W4GeSi7 (Amm2), neutral vacancy on the Si sublattice (V_Si) (site 5 of 5), 24-atom cell; r²SCAN; average displacement of first-nearest-neighbor atoms away from the defect site -0.025 Å; largest atomic shift in the host crystal 0.137 Å
TiPtSi2 (Pmn2_1); LDA+SOC; calculated energy gap 0.0 eV
Si4GeC3 (P-43m); GGA-PBE; cell volume per atom 13 Å^3/atom
AlN(110) slab (F-43m), 9.3 Å film; DFT-LDA; ionisation energy 5.9 eV [experiment: AlN (P63mc): ionisation energy = 9.5 eV (air-exposed epitaxial film, unchanged after sputter and anneal, synchrotron ARUPS)]
Ge3Si7 (Cm), C dopant on a Ge site (C_Ge) (site 2 of 2), 1 in 9; GGA-PBE; unit-cell edge length a 6.681 Å; lattice parameter b 19.31 Å; lattice parameter c 3.861 Å; mean dopant–neighbour distance over the 4 closest atoms 2.007 Å; ΔV_atom/V_atom -4.578 %
Fe3Co5 (Amm2); GGA-PBEsol; unit-cell edge length a 4.095 Å; lattice parameter b 4.907 Å; lattice parameter c 8.524 Å; ρ 8.963 g/cm^3; average nearest-neighbor distance 2.435 Å; mean bond length at the Co site for 12-fold coordination 2.473 Å
ZnHfO3 (R3c); SevenNet-l3i5 (machine-learned potential); cell volume per atom 12 Å^3/atom
HfZrN (Pmn21); r²SCAN (remark: doubtful: it includes the strain energy of another functional's geometry); formation energy -1.4 eV atom⁻¹
Tl3AsSe3(11-20) slab (R3m), 4.9 Å film; HSE06@PBE; ionisation energy 5.0 eV
CdZnSSe (P3m1), neutral vacancy on the Cd sublattice (V_Cd) (next to 3 S and 1 Se), 32-atom cell, from the pure elements; GGA-PBEsol (remark: doubtful: it includes the strain energy of another functional's geometry); formation energy E_f 3.7 eV
Sb2SSeTe (R3m), two-dimensional crystal, 1 layer; DFT-LDA (remark: doubtful); ionisation energy 5.2 eV
ZrTiSi2, (100)-oriented film, about 7 Å thick (on the ordered crystal's own axes), with Ta for the outermost Ti; GGA-PBEsol; density of electronic states g(E) within roughly 0.2 eV on either side of the Fermi level 0.645 states/eV per atom
tetradymite Bi2Te2S, two-dimensional crystal, 2 layers; PBE+D3(BJ); E_vac − E_CBM 4.5 eV
AlGa3N4 (Cm); GFN1-xTB (tight binding); cell volume per atom 13 Å^3/atom
hexagonal LaCl3(0001) slab, 10.8 Å film; GGA-PBEsol; average nearest-neighbor distance 2.817 Å; distance between the top and bottom atomic planes of the slab 8.957 Å; shortest interatomic contact 2.731 Å
TiCu6Al (Pmm2), neutral Cu-on-Al antisite, 32-atom cell, from the pure elements; GGA-PBEsol; formation energy E_f 1.0 eV
AuInSn2(110) slab (P4/mmm), 7.3 Å film; GGA-PBE (remark: doubtful: it includes the strain energy of another functional's geometry); γ_surf 0.3 J/m²
Y3AsP2 (Immm); GGA-PBEsol; mean bond length at the P site for 6-fold coordination 2.814 Å
Bi2InSbTe6, two-dimensional crystal; GGA-PBE (remark: doubtful); E_vac − E_CBM 4.9 eV
Cd3Hg3S2Se4 (P3m1), Sb dopant on a Se site (Sb_Se) (site 2 of 4), 25% Sb; r²SCAN; unit-cell edge length a 4.281 Å; lattice parameter c 21.76 Å; mean dopant–neighbour distance over the 4 closest atoms 2.821 Å; ΔV_atom/V_atom 2.293 %
NiCuAl2 (P4/mmm), (110) surface, 6.2 Å film; r²SCAN (remark: doubtful: it includes the strain energy of another functional's geometry); γ_surf 1.5 J/m²
ZnIn3Al6 (P1); GGA-PBEsol; ρ 4.784 g/cm^3; average nearest-neighbor distance 2.746 Å; unit-cell edge length a 5.613 Å; lattice parameter b 6.224 Å; lattice parameter c 6.419 Å
rutile-type ZrO2(100) slab, 4.9 Å film; SevenNet-l3i5 (machine-learned potential); γ_surf 1.0 J/m² [experiment: ZrO2 (amorphous): mean surface energy = 0.7 J/m² (surface enthalpy, derived from experimental data)]
SnSi4C5 (I-4m2), neutral vacancy on the C sublattice (V_C) (site 1 of 3), 50-atom cell; r²SCAN; average displacement of first-nearest-neighbor atoms away from the defect site -0.002 Å; largest atomic shift in the host crystal 0.087 Å
Au3AgIn (P3m1); GGA-PBE; formation energy -0.1 eV atom⁻¹
CdZn2O3 (P6_3mc), neutral vacancy on the O sublattice (V_O) (next to 1 Cd and 3 Zn), 36-atom cell; GGA-PBEsol; average displacement of first-nearest-neighbor atoms away from the defect site -0.159 Å; largest atomic shift in the host crystal 0.479 Å
PbSnBr4 (C2/m); rev-vdW-DF2; unit-cell edge length a 12.87 Å; lattice parameter b 4.377 Å; lattice parameter c 7.580 Å; ρ 5.119 g/cm^3; average nearest-neighbor distance 3.022 Å; β (conventional cell) 101.3 degrees
Sn2SeS3, neutral vacancy on the S sublattice (V_S) in a sheet, 36-atom cell; GGA-PBEsol (remark: doubtful); E_vac − E_CBM 5.3 eV
cubic Ag2O (Pn-3m), (111) surface, 5.4 Å film; HSE; E_vac − E_CBM 4.4 eV
TaWMoRu (F-43m), neutral Ru-on-Mo antisite, 32-atom cell, from the pure elements; PET-OMat-S (machine-learned potential); formation energy E_f 0.3 eV
B3N2P (Cm), neutral P antisite on the N site (P_N) (site 4 of 4), 36-atom cell; GGA-PBEsol; average displacement of first-nearest-neighbor atoms away from the defect site 0.226 Å; largest atomic shift in the host crystal 0.284 Å
ScAlN2(010) slab (C2/m), 4.5 Å film; LAK; E_vac − E_CBM 3.2 eV